DFT results

When the reaction Ru(Me-amd)2(CO)2(g) + 7/2 CH3OH(g) → Ru(s) + 11/2 CO(g) + 2 N2(g) + 8 CH4(g) (Me-amd: N,N'-dimethylacetamidinate) is calculated with ωB97M-V with measured sublimation enthalpies (remark: this method missed its lab check), the heat of reaction at 298 K (ΔH) is -2.53 eV.
We ran ωB97M-V with measured sublimation enthalpies on the reaction 4/3 AlH3(N(CH3)3)(g) + 2 MoOCl3(g) → Mo(s) + MoO2Cl2(g) + 4/3 AlCl3(g) + 4/3 N(CH3)3(g) + 2 H2(g) (remark: this method missed its lab check) and found that its heat of reaction at 298 K (ΔH) is -4.61 eV.